HSE predicts that K2SF4Cl2 (I4/m) has a formation energy of -1.73 eV/atom.

PET-MAD-S 1.6 (machine-learned potential) predicts that K2InScS4 (P-3m1) has a formation energy of -1.62 eV/atom.

HSE gives NbMo$_2$ (Fd$\bar{3}$m) a formation energy of 0.10 eV/atom.

r2SCAN+SOC gives Ti$_5$WCu$_2$ (I4/mmm) a formation energy of -0.02 eV/atom.